[PBEsol ΔSCF on r2SCAN geometries] m-zirconia, defect pair of a La dopant on a Zr site and a vacancy on the O sublattice, charge -1, on the O site with 3 Zr at 2.05 to 2.16 Å, atom: Zr with 6 O at 2.05 to 2.31 Å, 2.2 Å from the defect (remark: such values missed their lab check, which had only other elements; less sure, as charge may have moved towards the hole): Zr 3d core-level binding energy shift from the defect-free crystal = -1.33 eV